Mo2Cu3Ga8 [I-43d] by DFT (r2SCAN) → formation energy from the elements -0.2 eV/atom